the study of doping limits (r2SCAN+rVV10, against HSE06's band edges) run on rhombohedral (CS₂)(S₁₂) in R3̄m, no. 166 finished: CBM energy minus n-type Fermi-level pinning energy = 0.90 eV, p-type dopability limit above the valence band edge = -0.08 eV, max(n-type doping limit below CBM, p-type doping limit above VBM) = 0.90 eV
r2SCAN+rVV10 run on Y4BeI5 in C2/m finished: shear modulus G = 20 GPa, elastic modulus (E) = 49 GPa
r2SCAN run on orthorhombic Dy₂Pd₄Ga₃ in Cmce, no. 64 finished: shear modulus G = 36 GPa, elastic modulus (E) = 97 GPa
r2SCAN run on cubic DyPdCu₄ in F4̄3m, no. 216 (remark: 4f moments left out) finished: magnetic moment = 0.00 μB/atom